Computed values

Crystal  System  Functional  Remark  Result
O vacancy holding two H in amorphous In-Ga-Zn oxide (In:Ga:Zn = 4:2:3)  avg. over sites  DFT-HSE06  a learned potential made the glass; not checked against measurements; in r2SCAN it would probably ionise first at some sites  lowest single-jump barrier, M–H → M′–H, charge 0 0.66 eV
reaction Ru(EtCp)* + O* → Ru(cyclo[C(CHCH3)CHCHCHCH])* + OH* on Ru(10-11)  -  harmonic transition-state theory on optB88-vdW//rev-vdW-DF2  the same calculation in rev-vdW-DF2 missed its lab check on barriers; the barrier may be too low, as DFT didn't follow the whole path  log₁₀(k1/s⁻¹), forward step, per site with θ = 1 for each adsorbed reactant, T = 200 °C -1.3; log₁₀(k1/s⁻¹), forward step, per site with θ = 1 for each adsorbed reactant, T = 300 °C 1.3; log₁₀(k1/s⁻¹), forward step, per site with θ = 1 for each adsorbed reactant, T = 400 °C 3.0; 300 °C reverse rate constant per site at unit coverages, log10(k/s⁻¹) 3.4
ZnO(0001) (wurtzite, hydroxylated, 5.6 bridging OH/nm²)  N atom (in C6H18HfN3; bonded to 2 C and Hf, and to Zn of the surface; one of 2 alike) of the adsorbed product of the step O-H* + Hf(NMe2)4 → O-Hf(NMe2)3* + HNMe2, adsorbed at an areal density of 0.92/nm²  r²SCAN ΔSCF on r²SCAN+rVV10 geometries  not checked against measurements; the slab has an unscreened polarization field; the product may have lower forms  N 1s binding energy shift relative to N bonded to 2 C and one Hf in gas-phase TDMAH -2.05 eV; initial-state N 1s CLS vs N bonded to 2 C and Hf in Hf(NMe2)4(g) -0.90 eV; final-state relaxation part of the N 1s chemical shift relative to N bonded to 2 C and one Hf in an isolated Hf(NMe2)4 molecule -1.15 eV
amorphous Ta2O5 with 4.7 OH per nm²  reaction O-H* + Ru(tmm)(CO)3 → O-Ru(CO)3(tmm·H)* (Ru(tmm)(CO)3 = tricarbonyl(trimethylenemethane)ruthenium) at a full inhibitor layer of butanethiol (bound by BuSH + OH* → C4H9S* + H2O; 3.1 per nm²), 1.27 nm² cell, gas at 10 Pa  transition-state theory on r²SCAN+rVV10  not checked against measurements; one patch of a glass that a learned potential made; the product can fall back, so it assumes a further step that takes 1 s; the slab has a lower form; with estimated vibrations  log10 of the site-normalised net rate (s⁻¹) at 150 °C, parallel reactions not considered -12.4; log10 of the site-normalised net rate (s⁻¹) at 250 °C, parallel reactions not considered -10.3; log10 of the site-normalised net rate (s⁻¹) at 350 °C, parallel reactions not considered -10.2